First-principles data

formula  system  method  remark  leaving-group distance d(Si–N_lg) at the attacked Si [angstrom]  separation between the Si under attack and the incoming molecule's Br [angstrom]  separation between the incoming molecule's Br and the transferred H [angstrom]  interatomic distance between the departing N and the migrating H [angstrom]
amorphous SiOCN with 11 at.% H (Si₄₀O₄₀N₁₈C₁₀H₁₄ model)  reaction Si-N + HBr → Si-Br + H-N of one molecule with one Si-N bond, at one 1.78 Å bond picked as typical, with the attacked Si bonded to 1 O, 2 N and 1 C, and the leaving N to 3 Si at angles of 109° and 126° to the bond, in the product  r²SCAN+rVV10  the glass is a bond-switching model; the attacked bond doesn't fully break  1.93  2.59  2.77  1.05